First-principles data

compound, system, method, remark, result
adsorbed Al(CH3) on the (111) surface of iridium, 1.03 nm² surface supercell, r²SCAN+rVV10//rev-vdW-DF2, not checked against measurements, "average formation energy per adsorbed species at 1.0 per square nanometre, referred to solid aluminum and the gases CH4 and H2 -1.77 eV; average formation energy per adsorbed species at 2.9 per square nanometre, referred to solid aluminum and the gases CH4 and H2 -1.82 eV; average formation energy per adsorbed species at 3.9 per square nanometre, referred to solid aluminum and the gases CH4 and H2 -1.84 eV; average formation energy per adsorbed species at 5.8 per square nanometre, referred to solid aluminum and the gases CH4 and H2 -1.83 eV; average formation energy per adsorbed species at 6.8 per square nanometre, referred to solid aluminum and the gases CH4 and H2 -1.82 eV; average formation energy per adsorbed species at 8.7 per square nanometre, referred to solid aluminum and the gases CH4 and H2 -1.63 eV"
an adlayer of CH on Si-terminated CoSi2(111), 1.12 nm² cell, RPBE//rev-vdW-DF2, not checked against measurements; the surface itself rearranges; lies above a mixture of thinner and denser layers in rev-vdW-DF2, "mean reaction energy per adsorbate for forming the adlayer from CH4(g) and H2(g), at 3.6 nm⁻² 2.05 eV; mean reaction energy per adsorbate for forming the adlayer from CH4(g) and H2(g), at 5.4 nm⁻² 1.93 eV"